First-principles data

C18H6F10 (P-1); r2SCAN+rVV10 shifted to the HSE06 gap; computed absorption onset relative to the band gap 0.01 eV; direct-transition absorption onset at α = 10 × 10⁴ cm⁻¹ 2.35 eV; direct optical absorption coefficient α at λ = 589 nm 0.00 per μm; ideal solar cell efficiency η (thickness L = 0.5 μm, direct absorption) 15.1 %